Calculated properties

a ferroelectric Pca2_1 Hf₀.₅Zr₀.₅O₂(001) film sandwiched between Al(110) electrodes under short-circuit conditions (8 cation planes thick, ordered alloy, fcc Al strained to fit the film, abrupt single-domain model, polarization counted from cubic fluorite, at the interface that the polarization points away from) was studied in r2SCAN+rVV10 (remark: not checked against measurements; the electrode is strained by up to 6.9%; an electrode reconstructed), where its areal density of contacts from the film's O to the electrode's Al equals 13.9 per nm², its shortest length of contacts from the film's O to the electrode's Al equals 1.76 Å, its mean length of contacts from the film's O to the electrode's Al equals 1.86 Å, its areal density of contacts from the film's Hf to the electrode's Al equals 8.8 per nm², its shortest length of contacts from the film's Hf to the electrode's Al equals 2.88 Å and its mean length of contacts from the film's Hf to the electrode's Al equals 3.14 Å.
Within r2SCAN+rVV10, a short-circuited Al(001)/BaTiO₃(001)/Al(001) capacitor with a tetragonal P4mm film (17 cation planes thick, ending in TiO2, fcc Al strained to fit the film, abrupt single-domain model, at the interface that the polarization points toward) (remark: not checked against measurements) is found to have an areal density of contacts from the film's O to the electrode's Al of 12.7 per nm², a shortest length of contacts from the film's O to the electrode's Al of 1.89 Å, a mean length of contacts from the film's O to the electrode's Al of 1.89 Å, an areal density of contacts from the film's Ti to the electrode's Al of 25.4 per nm², a shortest length of contacts from the film's Ti to the electrode's Al of 2.81 Å and a mean length of contacts from the film's Ti to the electrode's Al of 2.81 Å.